DFT results

| Compound | System | Method | Remark | Result |
|---|---|---|---|---|
| the gas-phase reaction ZrCp2Cl2 + NH3 → ZrCpCl2(NH2) + CpH | - | transition-state theory on ωB97M-V//PBE0-D3(BJ) | not checked against measurements; the barrier from the reactants' complex may be much higher | log10 of the rate per molecule in s⁻¹ under 100 Pa of the co-reactant (200 °C) -13.5; log10 of the rate per molecule in s⁻¹ under 100 Pa of the co-reactant (300 °C) -10.7; log10 of the rate per molecule in s⁻¹ under 100 Pa of the co-reactant (400 °C) -8.7 |
| gas-phase reaction Rh(Me-amd)(C2H4)2 + NH3 → Rh(NH2)(C2H4)2 + HMe-amd | Me-amd: N,N'-dimethylacetamidinato | transition-state theory on r²SCAN-D4//PBE0-D3(BJ) | not checked against measurements; the saddle lies below the separated products; the barrier from the reactants' complex may be much higher | log10 of the rate per molecule in s⁻¹ under 100 Pa of the co-reactant (200 °C) -5.2; log10 of the rate per molecule in s⁻¹ under 100 Pa of the co-reactant (300 °C) -2.8; log10 of the rate per molecule in s⁻¹ under 100 Pa of the co-reactant (400 °C) -1.0 |
| gas-phase reaction InI3 + H2S → InI2(SH) + HI | - | transition-state theory on CCSD(T)//PBE0-D3(BJ) | not checked against measurements; the saddle lies below the separated products; the barrier from the reactants' complex may be much higher | log10 of the rate per molecule in s⁻¹ under 100 Pa of the co-reactant (200 °C) -1.3; log10 of the rate per molecule in s⁻¹ under 100 Pa of the co-reactant (300 °C) -0.6; log10 of the rate per molecule in s⁻¹ under 100 Pa of the co-reactant (400 °C) -0.1 |
| gas-phase reaction GaEt3 + H2S → GaEt2(SH) + C2H6 | - | transition-state theory on ωB97M(2)//PBE0-D3(BJ) | not checked against measurements; the barrier from the reactants' complex may be much higher | log10 of the rate per molecule in s⁻¹ under 100 Pa of the co-reactant (200 °C) -2.8; log10 of the rate per molecule in s⁻¹ under 100 Pa of the co-reactant (300 °C) -1.9; log10 of the rate per molecule in s⁻¹ under 100 Pa of the co-reactant (400 °C) -1.2 |
| gas-phase reaction Ru(iPr-amd)3 + H2O → Ru(OH)(iPr-amd)2 + HiPr-amd | iPr-amd: N,N'-diisopropylacetamidinato | transition-state theory on ωB97M(2)//PBE0-D3(BJ) | not checked against measurements; the saddle lies below the separated products; the barrier from the reactants' complex may be much higher | log10 of the rate per molecule in s⁻¹ under 100 Pa of the co-reactant (200 °C) -6.1; log10 of the rate per molecule in s⁻¹ under 100 Pa of the co-reactant (300 °C) -4.7; log10 of the rate per molecule in s⁻¹ under 100 Pa of the co-reactant (400 °C) -3.7 |
| gas-phase reaction Pd(dmap)2 + H2O → Pd(OH)(dmap) + Hdmap | dmap: 1-dimethylamino-2-propoxo | transition-state theory on r²SCAN-D4//PBE0-D3(BJ) | not checked against measurements; the saddle lies below the separated products; the barrier from the reactants' complex may be much higher | log10 of the rate per molecule in s⁻¹ under 100 Pa of the co-reactant (200 °C) -8.7; log10 of the rate per molecule in s⁻¹ under 100 Pa of the co-reactant (300 °C) -5.4; log10 of the rate per molecule in s⁻¹ under 100 Pa of the co-reactant (400 °C) -3.0 |
| gas-phase reaction Si(OMe)4 + HF → SiF(OMe)3 + MeOH | - | transition-state theory on CCSD(T)//PBE0-D3(BJ) | not checked against measurements; the barrier from the reactants' complex may be much higher | log10 of the rate per molecule in s⁻¹ under 100 Pa of the co-reactant (200 °C) -4.5; log10 of the rate per molecule in s⁻¹ under 100 Pa of the co-reactant (300 °C) -3.2; log10 of the rate per molecule in s⁻¹ under 100 Pa of the co-reactant (400 °C) -2.3 |
| gas-phase reaction SnMe(NMe2)3 + NH3 → Sn(NH2)(NMe2)3 + CH4 | - | transition-state theory on ωB97M(2)//PBE0-D3(BJ) | not checked against measurements; the barrier from the reactants' complex may be much higher | log10 of the rate per molecule in s⁻¹ under 100 Pa of the co-reactant (200 °C) -16.7; log10 of the rate per molecule in s⁻¹ under 100 Pa of the co-reactant (300 °C) -13.3; log10 of the rate per molecule in s⁻¹ under 100 Pa of the co-reactant (400 °C) -10.9 |
| gas-phase reaction As(NEt2)3 + NH3 → As(NH2)(NEt2)2 + HNEt2 | - | transition-state theory on ωB97M-V//PBE0-D3(BJ) | not checked against measurements; the barrier from the reactants' complex may be much higher | log10 of the rate per molecule in s⁻¹ under 100 Pa of the co-reactant (200 °C) -13.6; log10 of the rate per molecule in s⁻¹ under 100 Pa of the co-reactant (300 °C) -10.9; log10 of the rate per molecule in s⁻¹ under 100 Pa of the co-reactant (400 °C) -8.9 |
| gas-phase reaction Sn(OtBu)4 + HF → SnF(OtBu)3 + tBuOH | - | transition-state theory on ωB97M(2)//PBE0-D3(BJ) | not checked against measurements; the reactants first form a complex; the barrier from the reactants' complex may be much higher | log10 of the rate per molecule in s⁻¹ under 100 Pa of the co-reactant (200 °C) 4.5; log10 of the rate per molecule in s⁻¹ under 100 Pa of the co-reactant (300 °C) 4.2; log10 of the rate per molecule in s⁻¹ under 100 Pa of the co-reactant (400 °C) 4.0 |
| gas-phase reaction AlMe2(OiPr) + HF → AlMe2F + iPrOH | - | transition-state theory on r²SCAN-D4//PBE0-D3(BJ) | not checked against measurements; the reactants first form a complex; the barrier from the reactants' complex may be much higher | log10 of the rate per molecule in s⁻¹ under 100 Pa of the co-reactant (300 °C) 6.6; log10 of the rate per molecule in s⁻¹ under 100 Pa of the co-reactant (400 °C) 6.0 |
| gas-phase reaction Co(EtCp)2 + HF → Co(EtCp)F + EtCpH | - | transition-state theory on ωB97M(2)//PBE0-D3(BJ) | not checked against measurements; the saddle lies below the separated products; far from the other functionals; a ground state's spin is unsure; the products need a change of spin; the barrier from the reactants' complex may be much higher | log10 of the rate per molecule in s⁻¹ under 100 Pa of the co-reactant (200 °C) -12.4; log10 of the rate per molecule in s⁻¹ under 100 Pa of the co-reactant (300 °C) -9.8; log10 of the rate per molecule in s⁻¹ under 100 Pa of the co-reactant (400 °C) -7.9 |
| gas-phase reaction ZrCp2Cl2 + H2O → ZrCp2Cl(OH) + HCl | - | transition-state theory on CCSD(T)//PBE0-D3(BJ) | not checked against measurements; the saddle lies below the separated products; the barrier from the reactants' complex may be much higher | log10 of the rate per molecule in s⁻¹ under 100 Pa of the co-reactant (200 °C) -1.5; log10 of the rate per molecule in s⁻¹ under 100 Pa of the co-reactant (300 °C) -0.9; log10 of the rate per molecule in s⁻¹ under 100 Pa of the co-reactant (400 °C) -0.5 |
| gas-phase reaction Zr(NEtMe)4 + H2S → Zr(NEtMe)3(SH) + HNEtMe | - | transition-state theory on ωB97M-V//PBE0-D3(BJ) | not checked against measurements; the barrier from the reactants' complex may be much higher | log10 of the rate per molecule in s⁻¹ under 100 Pa of the co-reactant (200 °C) 0.7; log10 of the rate per molecule in s⁻¹ under 100 Pa of the co-reactant (300 °C) 0.9; log10 of the rate per molecule in s⁻¹ under 100 Pa of the co-reactant (400 °C) 1.0 |
| gas-phase reaction HfCp2Cl2 + HF → HfCpFCl2 + CpH | - | transition-state theory on CCSD(T)//PBE0-D3(BJ) | not checked against measurements; the barrier from the reactants' complex may be much higher | log10 of the rate per molecule in s⁻¹ under 100 Pa of the co-reactant (200 °C) -8.1; log10 of the rate per molecule in s⁻¹ under 100 Pa of the co-reactant (300 °C) -6.2; log10 of the rate per molecule in s⁻¹ under 100 Pa of the co-reactant (400 °C) -4.9 |
| the gas-phase reaction In(OMe)3 + NH3 → In(NH2)(OMe)2 + MeOH | - | transition-state theory on CCSD(T)//PBE0-D3(BJ) | not checked against measurements; the saddle lies below the separated products; the reactants first form a complex; the barrier from the reactants' complex may be much higher | log10 of the rate per molecule in s⁻¹ under 100 Pa of the co-reactant (200 °C) 6.8; log10 of the rate per molecule in s⁻¹ under 100 Pa of the co-reactant (300 °C) 6.1; log10 of the rate per molecule in s⁻¹ under 100 Pa of the co-reactant (400 °C) 5.6 |